Ge₀.₈₆₇Zn₀.₁₃₃Te (R3m, #160), randomly mixed alloy by HSE06 hybrid DFT => gaps to the conduction edge at other points (near k = (0.37, 0, 0.44)) 1.17 eV, gaps to the conduction edge at other points (zone-boundary point k = (0, 0, 1.5)) 1.33 eV, gaps to the conduction edge at other points (near k = (0, 0, 1.2)) 1.56 eV
Sr₃V₁.₅P₀.₅O₈ (R3̄m, #166), randomly mixed alloy by HSE06 hybrid DFT => gaps to the conduction edge at other points (near k = (0.38, 0, 1.13)) 5.44 eV, gaps to the conduction edge at other points (Γ) 5.57 eV